{"compound": "Si (silicon)", "space_group": "Fd-3m", "system": "positive (interstitial-type) Frank partial with an Cr interstitial, Burgers vector 1/3⟨111⟩, line along ⟨110⟩, fault plane (111), core structure: 5/7 ring, with every atom fourfold, one defect per 15.4 Å of line", "method": "r²SCAN", "remark": "this method missed its lab check", "Eb to the dislocation (q = +1, Eb > 0 attractive) [eV]": 0.38, "Eb to the dislocation (q = 0, Eb > 0 attractive) [eV]": 0.92}